Calculations on a sheet of InTe in No. 160 (1 layer thick) with PBE+D3(BJ) yield an electron affinity of 3.87 eV.